Computed values

Within PBEsol, Ta segregated at the Σ5 (310)[001] symmetric tilt grain boundary in fcc Cu (1 solute atom per 0.81 nm²) (remark: the same calculation in r2SCAN missed its lab check) is found to have an E_seg at the most favorable segregation site, relative to a substitutional site in bulk Cu (negative if bound) of -1.10 eV.